First-principles data

gaseous chd, name: 1,3-cyclohexadiene; binary-encounter-Bethe (BEB) theory on G0W0 levels//ωB97X-D3(BJ) (remark: not checked against measurements); electron energy at the peak of the ionisation cross section: 72 eV
gaseous SiH2(nBu), name: butyldihydridosilicon; binary-encounter-Bethe (BEB) theory on G0W0 levels//ωB97X-D3(BJ) (remark: not checked against measurements); electron energy at the peak of the ionisation cross section: 67 eV